Computed values

1. orthorhombic Cd4 S3 Se2 Zn1 (No. 44): PBEsol (remark: doubtful) direction-averaged optical dielectric constant 7.070, lattice thermal conductivity at 300 K, averaged over x, y and z 5.025 W/m-K, mean phonon thermal conductivity κph at 300 K, excluding phonon-isotope scattering 5.110 W/m-K, orientationally averaged refractive index in the long-wavelength limit 2.659
2. ZnC4H4S4 (C2): PBEsol direction-averaged optical dielectric constant 3.873, orientationally averaged refractive index in the long-wavelength limit 1.968
3. BaLi2Te2 (I4/mmm): PBEsol (remark: doubtful) direction-averaged optical dielectric constant 6.945, lattice thermal conductivity at 300 K, averaged over x, y and z 1.896 W/m-K, in-plane (⊥ c) lattice thermal conductivity at 300 K 2.107 W/m-K, lattice thermal conductivity κL along c at 300 K 1.475 W/m-K, mean phonon thermal conductivity κph at 300 K, excluding phonon-isotope scattering 2.003 W/m-K, orientationally averaged refractive index in the long-wavelength limit 2.635
4. Sc2Se3 (C2/m): PBEsol (remark: doubtful) direction-averaged optical dielectric constant 10.53, orientationally averaged refractive index in the long-wavelength limit 3.245
5. cubic Cl6 Cs1 V1 (No. 216): PBEsol (remark: doubtful) direction-averaged optical dielectric constant 3.728, orientationally averaged refractive index in the long-wavelength limit 1.931
6. orthorhombic Be1 Cd1 Se2 (No. 31): PBEsol direction-averaged optical dielectric constant 7.015, orientationally averaged refractive index in the long-wavelength limit 2.648
7. tetragonal Mg1 N4 Sn1 Y2 (No. 121): N12 direction-averaged optical dielectric constant 6.300, orientationally averaged refractive index in the long-wavelength limit 2.510, ne − no 0.021
8. orthorhombic Ag1 Au1 Ca2 Te6 Y2 (No. 38): PBEsol (remark: doubtful) direction-averaged optical dielectric constant 11.40, orientationally averaged refractive index in the long-wavelength limit 3.377
9. tetragonal Li3 Nb1 O4 (No. 121): r²SCAN+D3(BJ) direction-averaged optical dielectric constant 3.050, orientationally averaged refractive index in the long-wavelength limit 1.746, ne − no -0.012
10. monoclinic Ir1 P1 Sb1 (No. 14), -1.5% biaxial strain in the (001) plane: PBEsol (remark: doubtful) direction-averaged optical dielectric constant 18.78, orientationally averaged refractive index in the long-wavelength limit 4.334
11. Al2SiO5 (Pnnm): r2SCAN direction-averaged optical dielectric constant 2.662, orientationally averaged refractive index in the long-wavelength limit 1.631; vs expt.: refractive index = 1.639 (andalusite, at 589 nm, mean over directions)
12. NaLa2TaS5O (P1): r2SCAN direction-averaged optical dielectric constant 6.614, orientationally averaged refractive index in the long-wavelength limit 2.572
13. wurtzite-derived Zn2PN3, +2% biaxial strain in the (010) plane, other dimensions held: r²SCAN+D4 direction-averaged optical dielectric constant 5.103, orientationally averaged refractive index in the long-wavelength limit 2.259
14. monoclinic La1 Nb1 O6 Sr2 (No. 12): GAM direction-averaged optical dielectric constant 4.620, orientationally averaged refractive index in the long-wavelength limit 2.149
15. monoclinic As3 In2 Na6 P1 (No. 8): r2SCAN (remark: doubtful) direction-averaged optical dielectric constant 7.546, orientationally averaged refractive index in the long-wavelength limit 2.747
16. cubic La1 Ni1 Sb1 (No. 216): PBEsol (remark: doubtful) direction-averaged optical dielectric constant 21.19, orientationally averaged refractive index in the long-wavelength limit 4.604
17. tetragonal Br3 Cs1 Pb1 (No. 140), -0.8% biaxial strain in the (110) plane: r2SCAN direction-averaged optical dielectric constant 4.073, orientationally averaged refractive index in the long-wavelength limit 2.018
18. orthorhombic Mg1 Sb2 Si1 (No. 33): PBEsol (remark: doubtful) direction-averaged optical dielectric constant 12.77, orientationally averaged refractive index in the long-wavelength limit 3.573
19. tetragonal H1 K2 Rb1 Te1 (No. 123): PBEsol direction-averaged optical dielectric constant 3.984, orientationally averaged refractive index in the long-wavelength limit 1.996, ne − no 0.009
20. tetragonal Ge2 O8 Ti1 Zr1 (No. 82): AM05 direction-averaged optical dielectric constant 5.726, orientationally averaged refractive index in the long-wavelength limit 2.393, ne − no -0.096
21. trigonal Cd1 K1 Li1 O2 (No. 156): r²SCAN+D3(BJ) direction-averaged optical dielectric constant 3.647, orientationally averaged refractive index in the long-wavelength limit 1.910
22. LiCaBi (P63mc): PBEsol (remark: doubtful) direction-averaged optical dielectric constant 8.748, lattice thermal conductivity at 300 K, averaged over x, y and z 3.641 W/m-K, in-plane (⊥ c) lattice thermal conductivity at 300 K 3.846 W/m-K, lattice thermal conductivity κL along c at 300 K 3.229 W/m-K, mean phonon thermal conductivity κph at 300 K, excluding phonon-isotope scattering 3.667 W/m-K, orientationally averaged refractive index in the long-wavelength limit 2.958
23. Rb2PbCl6 (P-3m1): PBEsol (remark: doubtful) direction-averaged optical dielectric constant 3.407, orientationally averaged refractive index in the long-wavelength limit 1.846
24. tetragonal Cd1 S2 Zn1 (No. 115): r²SCAN+D4 direction-averaged optical dielectric constant 5.497, orientationally averaged refractive index in the long-wavelength limit 2.345